{"formula": "Ge6SSe3Te2", "sg": "P1", "case": "neutral Te vacancy (site 1 of 2), 36-atom cell, from the pure elements", "xc": "MACE-MPA-0 (machine-learned potential)", "formation energy [eV]": 1.5}
{"formula": "Y2Pt5Cu5", "sg": "Pmmm", "case": "neutral Y-on-Pt antisite (next to 4 Cu, 5 Pt and 3 Y), 24-atom cell, μi = μi(pure element)", "xc": "hybrid DFT (HSE06)", "remark": "doubtful: it includes the strain energy of another functional's geometry", "formation energy [eV]": 0.9}
{"formula": "Ga5Al2P7", "sg": "R3m", "case": "neutral Li in an interstitial position, 42-atom cell, μi = μi(pure element)", "xc": "r2SCAN+D4", "formation energy [eV]": 0.8}
{"formula": "Hf3TiC2N2", "sg": "P4/mmm", "case": "neutral missing Ti atom, 32-atom cell, μi = μi(pure element)", "xc": "DFT (PBEsol)", "formation energy [eV]": 4.1}
{"formula": "huntite-type YbAl3B4O12", "case": "neutral missing Al atom, 40-atom cell, μi = μi(pure element)", "xc": "SCAN", "remark": "doubtful: it includes the strain energy of another functional's geometry", "formation energy [eV]": 14.3}
{"formula": "Zn2SnSe4", "sg": "P-42m", "case": "neutral Sn self-interstitial, 28-atom cell, μi = μi(pure element)", "xc": "LAK", "remark": "doubtful: it includes the strain energy of another functional's geometry", "formation energy [eV]": 3.4}
{"formula": "Y5HfN6", "sg": "C2/m", "case": "neutral missing Y atom (site 1 of 3), 36-atom cell, μi = μi(pure element)", "xc": "DFT (r2SCAN)", "formation energy [eV]": 4.6}
{"formula": "Y8As4PSe3", "sg": "R-3m", "case": "neutral missing Se atom, 32-atom cell, μi = μi(pure element)", "xc": "DFT (PBEsol)", "formation energy [eV]": 4.3}
{"formula": "Mo3Ir2Cu3", "sg": "R32", "case": "neutral missing Ir atom, 32-atom cell, μi = μi(pure element)", "xc": "DFT (r2SCAN)", "formation energy [eV]": 3.1}
{"formula": "Ta5W6Mo", "sg": "Immm", "case": "neutral missing W atom (next to 2 Mo and 6 Ta), 24-atom cell, μi = μi(pure element)", "xc": "rev-vdW-DF2", "remark": "doubtful: it includes the strain energy of another functional's geometry", "formation energy [eV]": 3.6}
{"formula": "Y5SnTe4", "sg": "I4/m", "case": "neutral H in an interstitial position, 30-atom cell, μi = μi(pure element)", "xc": "DFT (r2SCAN)", "formation energy [eV]": 0.2}
{"formula": "ordered Ge1.5Si1.5N4", "sg": "Cc", "case": "neutral missing Ge atom (site 1 of 3), 28-atom cell, μi = μi(pure element)", "xc": "DFT-LDA", "remark": "doubtful: it includes the strain energy of another functional's geometry", "formation energy [eV]": 7.8}
{"formula": "Ba2Cd2As3", "sg": "C2/m", "case": "neutral missing As atom (8-fold site), 42-atom cell, μi = μi(pure element)", "xc": "DFT-LDA", "remark": "doubtful: it includes the strain energy of another functional's geometry", "formation energy [eV]": 1.7}
{"formula": "InGa4AlP6", "sg": "Pmm2", "case": "neutral P vacancy (site 1 of 6), 24-atom cell, from the pure elements", "xc": "DFT (PBEsol)", "formation energy [eV]": 3.0}
{"formula": "Y3Zr2N4", "sg": "P-3m1", "case": "neutral missing N atom (site 1 of 2), 36-atom cell, μi = μi(pure element)", "xc": "r2SCAN+SOC", "formation energy [eV]": 4.3}
{"formula": "ZrTi2NiSi4", "sg": "Pm", "case": "neutral missing Ni atom, 32-atom cell, μi = μi(pure element)", "xc": "r2SCAN+rVV10", "formation energy [eV]": 1.3}